Computed values

Formula & Symmetry & Method & Net moment [μB per atom] \\
\hline
C48Ga8Li19 & #156 & r2SCAN+rVV10 & 0.0 \\
Y3O3(OH)Se & R-3m & optB86b-vdW & 0.0 \\
Al4BeS13Si2Tl4 & #120 & DFT-r2SCAN & 0.0 \\
Ra2Ba2O(O2)3 & Pmma & DFT-HSE06 & 0.0 \\
Mg2As2O7 & P-3 & DFT-r2SCAN & 0.0 \\
AgBi6Zr6S19Cl5 & P21/m & r2SCAN+rVV10 & 0.0 \\
Ta4HgSe & Pmma & r2SCAN+rVV10 & 0.0 \\
LiTaS2 & R3m & HSE06+D3 & 0.0 \\